According to ωB97M-V//PBE0-D3(BJ), the gas-phase reaction PH2(iBu) → PH2 + iBu has a bond dissociation energy at 298 K (as an enthalpy) of 296.6 kJ/mol, a G(products) − G(reactants) at 298 K and 1 bar of 245 kJ/mol, a G(products) − G(reactants) at 500 K and 1 bar of 208 kJ/mol and a G(products) − G(reactants) at 700 K and 1 bar of 172 kJ/mol. According to ωB97M-V//PBE0-D3(BJ), the gas-phase reaction SnCl3(O2CH) → SnCl3 + O2CH (remark: not checked against measurements) has a bond dissociation energy at 298 K (as an enthalpy) of 355.0 kJ/mol, a G(products) − G(reactants) at 298 K and 1 bar of 301 kJ/mol, a G(products) − G(reactants) at 500 K and 1 bar of 263 kJ/mol and a G(products) − G(reactants) at 700 K and 1 bar of 226 kJ/mol. At the PBE0-D3(BJ) level, the gas-phase reaction Si(NMe2)3(NSi2H6) → Si(NMe2)3 + NSi2H6 (NSi2H6: disilylamido) (remark: not checked against measurements) shows a bond dissociation energy at 298 K (as an enthalpy) of 482.0 kJ/mol and an entropy of reaction at 298 K and 1 bar of 230 J/(mol K). At the PBE0-D3(BJ) level, the gas-phase reaction AlF(OH)2 → AlF(OH) + OH (remark: not checked against measurements) shows a bond dissociation energy at 298 K (as an enthalpy) of 511.0 kJ/mol and an entropy of reaction at 298 K and 1 bar of 156 J/(mol K). At the PBE0-D3(BJ) level, the gas-phase reaction Y(vinyl)Cl2 → YCl2 + vinyl (remark: not checked against measurements) shows a bond dissociation energy at 298 K (as an enthalpy) of 330.4 kJ/mol and an entropy of reaction at 298 K and 1 bar of 160 J/(mol K). According to ωB97M(2)//PBE0-D3(BJ), the gas-phase reaction CuCl(C2H4) → CuCl + C2H4 (remark: this method missed its lab check) has a bond dissociation energy at 298 K (as an enthalpy) of 183.7 kJ/mol. At the PBE0-D3(BJ) level, the gas-phase reaction WPhF5 → WF5 + Ph (remark: not checked against measurements) shows a bond dissociation energy at 298 K (as an enthalpy) of 236.4 kJ/mol and an entropy of reaction at 298 K and 1 bar of 191 J/(mol K). According to CCSD(T)//PBE0-D3(BJ), the gas-phase reaction GaCl2(NH2) → GaCl(NH2) + Cl (remark: not checked against measurements) has a bond dissociation energy at 298 K (as an enthalpy) of 423.3 kJ/mol.